Task: estimate the ωB97M-V//ωB97X-D3(BJ) result for the gas-phase dissociative electron attachment e⁻ + GaBr3(OMe2) → GaBr2(OMe2)⁻ (as loosely held pieces) + Br (remark: not checked against measurements).
Answer: thermochemical threshold at 0 K 0.99 eV

Q: What does GGA-PBEsol give for C segregated at the Σ7 (21-30)[0001] symmetric tilt grain boundary in hcp Ru (Γ = 1/0.61 atoms/nm²) (remark: only its sign in r2SCAN was checked against measurements; the host has moments that may be an artifact)?
A: The Rice-Wang ΔW_sep per solute, no solute migration to a better surface site after cleavage (< 0 embrittling) is -0.02 eV.